cubic Fe₃AlH [Pm3̄m, cubic], neutral aluminum-on-iron antisite defect (Al_Fe), 40-atom cell / GGA-PBEsol / mean density of states in a window of roughly ±0.4 eV centred on E_F 0.802 states/eV per atom / spin polarisation near the Fermi level -63.52 % / total spin moment per cell 43.79 μB / highest spin magnetic moment among all atomic sites 2.126 μB
monoclinic Ti₄Mo₄C₅ [Cm, monoclinic], neutral titanium vacancy (V_Ti) (site 1 of 3), 26-atom cell / r²SCAN / mean density of states in a window of roughly ±0.4 eV centred on E_F 0.525 states/eV per atom
MgLaGa [P-62m] / GGA-PBEsol / mean density of states in a window of roughly ±0.4 eV centred on E_F 0.499 states/eV per atom
orthorhombic NbWCN [Pmm2, orthorhombic], under -4.5% of biaxial strain in the (010) plane (on the ordered crystal's own axes) / r²SCAN / mean density of states in a window of roughly ±0.4 eV centred on E_F 0.129 states/eV per atom
monoclinic PdNi₃Ge₂Si₂ [Pm, monoclinic] / rev-vdW-DF2 / mean density of states in a window of roughly ±0.4 eV centred on E_F 0.300 states/eV per atom
Au [Fm-3m], In substituting for Au, 3.7% In / GGA-PBEsol (remark: doubtful: the k-mesh, or the interpolation on it, may be too coarse) / mean density of states in a window of roughly ±0.4 eV centred on E_F 0.319 states/eV per atom
monoclinic NiSbSe₄ [P2/m, monoclinic], neutral antimony-on-nickel antisite defect (Sb_Ni), 24-atom cell / GGA-PBEsol / mean density of states in a window of roughly ±0.4 eV centred on E_F 0.491 states/eV per atom
cubic Li₂AgAl [F4̄3m, cubic], neutral silver-on-lithium antisite defect (Ag_Li) (next to 4 Al and 4 Li), 32-atom cell / r²SCAN / mean density of states in a window of roughly ±0.4 eV centred on E_F 0.308 states/eV per atom
monoclinic PdIr₃Co₆ [Pm, monoclinic] / GGA-PBEsol / mean density of states in a window of roughly ±0.4 eV centred on E_F 1.282 states/eV per atom / spin polarisation near the Fermi level -28.33 % / highest spin magnetic moment among all atomic sites 1.798 μB / Ir₂Co₃–Pd₂Co₃ mixing energy (R3̄m endmembers as reference) 17.81 meV/atom
hexagonal MgAl₃B₈ [P6/mmm, hexagonal] / optB86b-vdW (remark: doubtful: the k-mesh, or the interpolation on it, may be too coarse) / mean density of states in a window of roughly ±0.4 eV centred on E_F 0.114 states/eV per atom
tetragonal Co₂ZrSi₂ [I4/mmm, tetragonal], neutral silicon vacancy (V_Si), 25-atom cell / GGA-PBEsol / mean density of states in a window of roughly ±0.4 eV centred on E_F 0.710 states/eV per atom
trigonal Bi₇AsSe₄ [P3m1, trigonal], neutral arsenic-on-bismuth antisite defect (As_Bi) (site 2 of 7), 36-atom cell / GGA-PBEsol (remark: doubtful) / mean density of states in a window of roughly ±0.4 eV centred on E_F 0.455 states/eV per atom